Al₄PbBaO₈ [Pm, no. 6] by SevenNet-l3i5 (machine-learned potential) => volume per atom 15.1 Å3/atom
BaCaMnCoO5 [I4/mmm] by vdW-DF2 => electronic density of states near the Fermi level (within about 0.4 eV) 0.499 states/eV per atom, DOS spin polarization near E_F -43.46 %, maximum site-projected spin moment 3.066 μ_B
Ag₂KPCl₆ [R3, no. 146] by SevenNet-0+D3(BJ) (machine-learned potential) (remark: doubtful: it relaxed to a cell whose proportions differ from the given one's by over 8%) => C44 0.71 GPa, ν (Hill average) 0.410
chrysene (C₁₈H₁₂) by rVV10 => effective mass of electrons 1.29 m0
W₃TiHf₂C₂ [P3m1, no. 156], +2.25% biaxial strain in the (0001) plane by PBEsol+DMFT => calculated bandgap 0.00 eV
Pt₂TaS₃Se₃ [Cm, no. 8] by SG4 => electronic density of states near the Fermi level (within about 0.2 eV) 0.496 states/eV per atom
GaPdBa [P2₁/c, no. 14] by SevenNet-0 (machine-learned potential) => arithmetic mean of the Voigt and Reuss shear moduli 10.19 GPa, VRH Young's modulus 27.14 GPa, ν (Hill average) 0.332, longitudinal sound velocity v_l (polycrystalline) 2.549 km/s, transverse acoustic velocity v_T in polycrystalline form 1.278 km/s, θ_D from the mean sound velocity 140.8 K
Cu₄CaSrO₆ [P2₁/m, no. 11] by SevenNet-l3i5 (machine-learned potential) => incompressibility 52 GPa
Al₃Ti₂W [Amm2, no. 38], +1.2% uniaxial strain along [001] by r²SCAN => d_max from W to its first coordination shell 2.909 angstrom, avg. transverse strain ε_T -0.423 %
GaAl₃Fe₂ [Fd-3m, no. 227] by SevenNet-l3i5 (machine-learned potential) => lowest ω_opt(Γ) (< 0 if imaginary) 96.00 cm^-1
Ga₂Ti₅N₃ [R-3m, no. 166], at 6 GPa by r²SCAN => volume change -3.007 %
C6H7NO3 [P21/m], at 3 GPa by HSE06+D3(BJ) => calculated minimum direct band gap 4.195 eV
PtSrSbAs [Pm, no. 6] by GGA-PBEsol => volume per atom 24.0 Å3/atom
Ni₃CoMo₄Si₄ [Pm, no. 6] by mBEEF => electronic density of states near the Fermi level (within about 0.4 eV) 0.721 states/eV per atom
Ir₆CrMo [P4/mmm, no. 123] by MS-PBEl => net magnetic moment μ 0.25 μB per atom
Pb₆Si₃C [I-4m2, no. 119] by PET-OMat-S (machine-learned potential) => volume per atom 28.8 Å3/atom